Simulation summary

Calculations on L12 Pd3Au with r2SCAN+rVV10 yield a ΔE_mix vs. Fm-3m Au and Fm-3m Pd of -63.39 meV atom⁻¹. With DFT (r2SCAN), we obtain for L12 PdAu3 in Pm-3m a ΔE_mix vs. Fm-3m Au and Fm-3m Pd of -87.27 meV atom⁻¹.